First-principles data

compound & symmetry & system & functional & remark & surface energy [J/m²] \\
\hline
IrCu3 & R-3m & (11-20) surface, 7.8 Å film & LDA & doubtful: it includes the strain energy of another functional's geometry & 2.78 \\